1. Ag5SbO4Te (No. 129): DFT (PBEsol) computed Eg 0.00 eV
2. HfZr4N4 (No. 87): OFR2 computed Eg 0.00 eV
3. Zr4SSe6Te (No. 156): HSE06+D3(BJ) computed Eg 0.00 eV
4. SrZn5P4 (P-3m1): HSE06 hybrid DFT (remark: doubtful) computed Eg 0.39 eV